First-principles data

Compound	Method	Remark	Allen-Feldman thermal conductivity at 300 K [W/(m K)]	Thermal diffusivity at 300 K [mm²/s]
a-Al0.82Hf0.18O1.59	r²SCAN+rVV10	a learned potential made the glass; this method failed its lab check; its conductivities tend to be low	1.20	0.478
a-Se0.62Ge0.28S0.1	r²SCAN+rVV10	a learned potential made the glass; this method failed its lab check; its conductivities tend to be low	0.138	0.110
a-C-Si-N (40 at.% Si and 9 at.% N, balance C, mass density 2.881 g cm⁻³)	r²SCAN+rVV10	a learned potential made the glass; this method failed its lab check; its conductivities tend to be low	1.36	0.646
a-Zr0.39La0.22Si0.2Y0.19O1.8	r²SCAN+rVV10	a learned potential made the glass; this method failed its lab check; its conductivities tend to be low	0.806	0.353
a-La0.53Si0.26Al0.21O1.63	r²SCAN+rVV10	a learned potential made the glass; this method failed its lab check; its conductivities tend to be low	0.679	0.326
a-La0.53Ti0.35Y0.12O1.68	r²SCAN+rVV10	a learned potential made the glass; this method failed its lab check; its conductivities tend to be low	0.773	0.344
a-Se0.46As0.24Sb0.21Ge0.09	r²SCAN+rVV10	a learned potential made the glass; this method failed its lab check; its conductivities tend to be low	0.145	0.109
a-Al0.73Mg0.27O1.36	r²SCAN+rVV10	a learned potential made the glass; this method failed its lab check; its conductivities tend to be low	1.47	0.604
a-In0.74Si0.26O1.63	r²SCAN+rVV10	a learned potential made the glass; this method failed its lab check; its conductivities tend to be low	0.679	0.286
a-Si0.54Ca0.27La0.19O1.64	r²SCAN+rVV10	a learned potential made the glass; this method failed its lab check; its conductivities tend to be low	0.679	0.335
a-Se0.54Sb0.26Ge0.2	r²SCAN+rVV10	a learned potential made the glass; this method failed its lab check; its conductivities tend to be low	0.158	0.118
a-Sb0.53Te0.26Se0.21	r²SCAN+rVV10	a learned potential made the glass; this method failed its lab check; its conductivities tend to be low	0.167	0.136
a-Te0.71Sn0.15Ge0.14	r²SCAN+rVV10	a learned potential made the glass; this method failed its lab check; its conductivities tend to be low	0.145	0.124
amorphous Sn7Se93	r²SCAN+rVV10	a learned potential made the glass; this method failed its lab check; its conductivities tend to be low	0.132	0.104
amorphous Ti51Bi49 oxide	r²SCAN+rVV10	a learned potential made the glass; this method failed its lab check; its conductivities tend to be low	0.730	0.315
a-Zr0.43Ta0.34Hf0.23O2.17	r²SCAN+rVV10	a learned potential made the glass; this method failed its lab check; its conductivities tend to be low	0.831	0.345